Computed values

formula & system & method & remark & stable charge across the gap of Ge [e] \\
\hline
N replacing Ge near the interface of GeO₂ on Ge(001) & 4.0 Å into the Ge from interface 1 & TASK & one site in one model; shallow levels aren't counted & -1 \\